Q: What does PBEsol ΔSCF on r2SCAN+rVV10 geometries give for a surface Ir atom (bonded to 9 Ir, and to C of the adsorbate; 0.1 Å above the adsorbate-free surface's top heavy atom) beside the adsorbed product of the step NMe2* → MeN=CH2* + H* (earlier: NMe2 is adsorbed alone) on bare Ir(111) (coverage 0.98 per nm²) (remark: its lab check passed, but had no case like this; the product may have lower forms)?
A: The binding energy of the Ir 4f7/2 photoemission line (zero at the Fermi level, calibrated using one measured line) is 60.52 eV and the XPS chemical shift of Ir 4f7/2 from the substrate component is -0.28 eV.